compound	space group	functional	V/N [Å^3/atom]
hexagonal Sb2Te	P-3m1, no. 164	rVV10	33.9
orthorhombic Zn3AuSr4	Pmm2, no. 25	r2SCAN	30.8